Task: estimate the r²SCAN+D3(BJ) result for Br replacing O (BrO) (2-fold site) in BaO$_9$Si$_4$ [No. 188] (site fraction 1/18).
Answer: net spin moment of the cell 1 μB and largest spin moment on one atom 0.101 μB

Q: What does r²SCAN give for Cu$_2$HgSe$_3$SnTe [No. 8]?
A: The density of states within about 0.4 eV of the Fermi level is 0.132 states/eV per atom.

Task: estimate the r²SCAN result for BGaP$_2$Si$_4$ [No. 82].
Answer: bulk modulus 103 GPa

Q: What does GGA-PBEsol give for Sc$_3$Sn [No. 221]?
A: The density of states within about 0.2 eV of the Fermi level is 1.967 states/eV per atom and the mean Fermi velocity is 1.933 10⁵ m/s.

Q: What does r²SCAN give for Hf replacing Ti (HfTi) in Mo$_2$Ti [No. 139] (site fraction 1/9)?
A: The lattice constant a is 3.145 Å, the lattice constant c is 9.625 Å, the mean distance from the doped site to its 8 nearest neighbours is 2.813 Å and the change in volume per atom is 1.163 %.

Task: estimate the r²SCAN result for Zr replacing Ba (ZrBa) (14-fold site) in Ba$_2$Mg$_3$Si$_4$ [No. 2] (site fraction 1/8).
Answer: lattice constant a 4.556 Å, lattice constant b 6.460 Å, lattice constant c 15.50 Å, mean distance from the doped site to its 14 nearest neighbours 3.417 Å and change in volume per atom -2.822 %

Task: estimate the GGA-PBEsol result for the (110) facet of NbRh$_3$Ti$_2$ [No. 123] (8.2 Å thin film).
Answer: density of states within about 0.2 eV of the Fermi level 0.923 states/eV per atom

Q: What does r²SCAN give for Al replacing Ni (AlNi) in MnN$_2$Ni [No. 122] (site fraction 1/8)?
A: The density of states within about 0.4 eV of the Fermi level is 0.648 states/eV per atom.

Task: estimate the DFT-LDA result for the (100) facet of Ga$_3$YZn [No. 107] (6.2 Å thin film) (remark: doubtful: it includes the strain energy of another functional's geometry).
Answer: surface energy 1.14 J/m2

Q: What does DFT-LDA give for the (100) facet of HgSeTeZn [No. 31] (6.4 Å thin film)?
A: The theoretical smallest direct gap is 1.315 eV.

Task: estimate the PET-MAD-S 1.6 (machine-learned potential) result for CdC2N2S2 [C2/c].
Answer: energy of formation 0.02 eV/atom
In experiments on CdC2N2S2 (phase not stated), the formation enthalpy is 12.43 kcal/mol (298 K).

Q: What does GGA-PBEsol give for neutral Ge on the Li site (GeLi) in GeLi$_2$PbSe$_4$ [No. 121] (supercell size: 32 atoms)?
A: The mean outward shift of the defect site's first shell of neighbours is -0.017 Å and the largest shift of a host atom is 0.573 Å.

Task: estimate the GGA-PBEsol result for Si substituting for Cr in C11b Cr2Al [I4/mmm] (1 in 18).
Answer: density of states within about 0.4 eV of the Fermi level 0.772 states/eV per atom

Q: What does rMS-RPBEl give for the (010) surface of Hf2NbVN4 [Cm] (6.2 Å film)?
A: The work function is 3.23 eV.

Q: What does r²SCAN give for CaGaInMg$_5$ [No. 15]?
A: The density of states within about 0.4 eV of the Fermi level is 0.314 states/eV per atom.

Q: What does evGW0@r²SCAN give for S replacing Cl (SCl) in CaClO$_2$Y [No. 12] (site fraction 1/6)?
A: The theoretical widest gap near the Fermi level is 3.429 eV and the theoretical gap between filled and empty levels is 2.404 eV.